{"formula": "a-SiO₂ surface with an areal OH density of 4.1 × 10¹⁴ cm⁻²", "case": "reaction O-H* + O-Ti(C5Me5)(OMe)2* → (O)2Ti(C5Me5)(OMe)* + MeOH (later ligand exchange; following O-H* + Ti(C5Me5)(OMe)3 → O-Ti(C5Me5)(OMe)2* + MeOH; the grafted Ti is bonded to one O of the surface), 1.45 nm² surface cell", "xc": "r2SCAN+rVV10", "remark": "one patch of a glass that a learned potential made", "Hirshfeld atomic charge q of the Ti reaction center at the transition state [e]": 0.91}